Calculated properties

[DFT-HSE06] CrFe15P64 [C2, monoclinic]: theoretical band gap = 0.79 eV
[r2SCAN, against HSE06's band edges] ZrO2 [P42/nmc], interstitial Mg: defect's deepest level, from the nearer band edge = 0.69 eV
[DFT-r2SCAN] Y2Pt3Cu [R-3m, rhombohedral], (01-15) face: surface energy = 1.54 J/m2
[DFT-HSE06] GePN3 [P21, monoclinic]: energy of formation = -0.21 eV/atom
[r2SCAN+rVV10] YNiSb [F-43m, cubic]: shear modulus = 63 GPa, Young's modulus = 157 GPa
[DFT-r2SCAN] YCo2Ge2 [I4/mmm, tetragonal], (001) face, no spin: surface energy = 1.48 J/m2
[DFT-r2SCAN] Fe5Al4Si [P4/mmm, tetragonal]: energy of formation = -0.23 eV/atom
[an optimally tuned hybrid (PBE-based, with a spin-orbit correction)] MgAl2GeN4 [I-42m, tetragonal]: theoretical excess of the least direct gap over the band gap, by the optimally tuned hybrid = 0.00 eV
[RPBE] GdHg2Sn [P4/mmm, tetragonal], (111) face: adsorption energy of H by RPBE = 0.15 eV, adsorption energy of Cl by RPBE = -1.66 eV, adsorption energy of H less that of Cl by RPBE = 1.81 eV
[DFT-r2SCAN] Sr2Rh2Zn [Immm]: net moment = 0.00 μB/atom
[DFT-r2SCAN] Fe7Ni2 [P-3m1, trigonal]: energy of formation = -0.04 eV/atom
[HSE06 with spin-orbit coupling] Bi2GeO5 [Cmc21]: excess of the least direct gap over the band gap by HSE06 with spin-orbit coupling = 0.16 eV, narrowing of HSE06's band gap by spin-orbit coupling = 0.28 eV
[DFT-r2SCAN] Er3Rh2In3 [P-62m, hexagonal], (11-20) face: surface energy = 1.26 J/m2
[the RPA on parting layers (on PBEsol's orbitals, with r2SCAN+rVV10's spacing and relaxation)] β-MgCl2 [P-3m1, trigonal]: exfoliation energy by the RPA = 8.1 meV/Å²
[DFT-HSE06] BiGeTe3 [P-31m]: theoretical least direct gap = 0.76 eV
[DFT-r2SCAN] RaTi2O5 [Pnma, orthorhombic], (110) face: surface energy = 0.77 J/m2
[DFT-r2SCAN] CaPdCu [Imma, orthorhombic]: volume = 17.7 Å³/atom
[r2SCAN+rVV10] Sr2SnS4 [Ama2, orthorhombic]: energy of formation = -1.65 eV/atom
[r2SCAN+U] SrV2O5 [Pmmn, orthorhombic], (021) face: surface energy = 0.85 J/m2
[DFT-r2SCAN] Mn2FeGe3 [Cmmm, orthorhombic]: bulk modulus = 128 GPa
[DFT-r2SCAN] SrY2S4 [Pnma]: shear modulus = 34 GPa, Young's modulus = 87 GPa
[r2SCAN+U] Zn2V4O9 [C2/c, monoclinic]: shear modulus = 50 GPa, Young's modulus = 130 GPa
[DFT-r2SCAN] Sr7Mg16CrO24 [Cm, monoclinic]: energy of formation = -2.82 eV/atom
[a search for hops corrected in HSE06 (with a learned potential, which alone relaxed some or all structures)] ordered Ba0.5Ca0.5O [R-3m, rhombohedral]: migration barrier for interstitial H along the easiest path, by HSE06 = 0.404 eV